Calculated properties

| crystal | system | method | remark | result |
|---|---|---|---|---|
| TiF4/purge/AlCl3/purge/H2/purge thermal ALD cycle for TiAl on γ-TiAl(110) (Al-terminated) | doses: 10 Pa for 2 s then 100 Pa for 10 s then 100 Pa for 10 s, with 5 s purges | a mean-field microkinetic model on RPBE//rev-vdW-DF2 (worse than guessing on published processes) | this model missed its lab check; saturation is unsure, as dense layers rebuild the surface; no growth of TiAl; that may be false, as this functional puts deposition too far uphill | net Al atom uptake per ALD cycle at 100 °C -0.0098 atoms/nm²; net Ti atom uptake per ALD cycle at 100 °C -0.0098 atoms/nm² |
| gaseous MgCl(NEtMe) | name: chloro(ethylmethylamido)magnesium | ωB97X-D3(BJ) | - | q_Hirshfeld(Mg) 0.63 e; q_Hirshfeld(Cl) -0.38 e; Hirshfeld partial charge on the ethylmethylamino group -0.25 e |